Computed values

crystal	symmetry	functional	refractive index at 589 nm in a direction 27° from the a axis	n at 589 nm along the indicatrix axis 37° from the crystallographic c axis	refractive index along the b axis at 589 nm
Ba2F8RbV	P2/m, No. 10	r²SCAN+U shifted to the HSE06 gap	1.48	1.51	1.52